Simulation summary

Q: What does PBEsol+D3(BJ) give for Sr7MgSi4 (#215)?
A: The theoretical band gap E_g is 0.3 eV.

Task: estimate the HSE06 result for Na6OSI2 (Fm-3m).
Answer: theoretical band gap E_g 3.4 eV

Task: estimate the HSE06 result for AsAlNP (P2221).
Answer: theoretical band gap E_g 0.0 eV

Task: estimate the r²SCAN result for Ti2VC3 (#164).
Answer: theoretical band gap E_g 0.0 eV

Q: What does HSE06 give for Rh5Zn (P4/mmm) (+2.4% biaxial strain in the (001) plane)?
A: The theoretical band gap E_g is 0.0 eV.

Q: What does HSE06 give for K2NbRuO6 (#123) (remark: doubtful)?
A: The theoretical band gap E_g is 0.8 eV.

Q: What does HSE06 give for MgCd3S2Te2 (Pm) (on the lattice of MgZn3S2Te2)?
A: The theoretical band gap E_g is 1.9 eV.

Task: estimate the HISS result for CaYZn2Ga4 (#38).
Answer: theoretical band gap E_g 0.0 eV

Task: estimate the rev-vdW-DF2 result for ordered In0.25Al0.75Sb (#25).
Answer: theoretical band gap E_g 0.8 eV

Q: What does PBEsol give for Sr2ThS4 (#65)?
A: The theoretical band gap E_g is 2.5 eV.

Q: What does PBEsol give for GaAl3P3N (#25)?
A: The theoretical band gap E_g is 0.8 eV.

Task: estimate the HSE06 result for LiInGeF6 (#149).
Answer: theoretical band gap E_g 4.9 eV

Q: What does HSE12s give for Nb2Pd (Fmmm)?
A: The theoretical band gap E_g is 0.0 eV.

Q: What does HSE06 give for Mg4CdZnO6 (#164) (-1.6% strain applied along the [0001] axis)?
A: The theoretical band gap E_g is 4.0 eV.

Task: estimate the evGW@r²SCAN result for Sc2InN3 (P-3m1) (-2.4% biaxial strain in the (0001) plane).
Answer: theoretical band gap E_g 2.2 eV

Task: estimate the TM result for Pb3SnSe4 (#65) (lattice fixed to that of Ca3SnSe4).
Answer: theoretical band gap E_g 0.0 eV